Computed values

[r2SCAN with semicore states] amorphous InGaZnO4 of low density (5.53 g/cm³), In atom (bonded to 6 O at 2.13 to 2.46 Å), defect-free, quenched sample 1 (remark: such values missed their lab check, which had only other elements; a learned potential made the glass): quadrupole coupling C_Q of ¹¹⁵In = -190 MHz